When the band of the bend of OH bonded to Si (mixed with the motion of the slab's own bonds; Si-O stretch of OH bonded to Si; the 3rd highest in wavenumber of 4 such; one mode per cell) at the reacting site before the step O-H* + SiMe2(NMe2)2 → O-SiMe(NMe2)2* + CH4 on a-SiO₂ with 4.1 surface OH sites per nm² (1.5 nm² cell) is calculated with r²SCAN+rVV10 (remark: one small patch, and a learned potential made the glass; less sure, as it couples to atoms that were held), the fraction of the band's vibrational character from the assigned motion is 55 %.
When the band of the antisymmetric deformation of SiH3 bonded to Si (mixed with the antisymmetric deformation of SiH3 bonded to Ge; 2 modes per cell) at the reacting site after the step Si2H6(g) → SiH3* + SiH3* (at neighbouring atoms of two dimers in one row (bare Si and bare Ge)) on otherwise H-covered Si(001)-2×1 (2.4 nm² cell) is calculated with r²SCAN+rVV10 (remark: the product may have lower forms), the fraction of the band's vibrational character from the assigned motion is 74 %.